FeSi-type RhSn, (001) face, film 10.3 angstroms in thickness by PBEsol → ⟨dNN⟩ 2.645 Å, vertical distance between the film's topmost and bottommost nuclei 8.650 Å, shortest interatomic distance d_min 2.606 Å
Ta2NbC3 [Immm], (001) surface, 4.8 Å film by PBE → ⟨dNN⟩ 2.184 Å, vertical distance between the film's topmost and bottommost nuclei 3.202 Å, shortest interatomic distance d_min 2.121 Å